Simulation summary

At the SCAN+rVV10 level, cubic titanium dioxide (Fm-3m) shows a calculated min. direct gap of 2.255 eV. When TiO2 (anatase, I41/amd) is measured, the smallest direct gap is 3.5 eV.
According to r²SCANh, Ge2Te5 (C2/m) has an atomic volume of 33 Å³ per atom.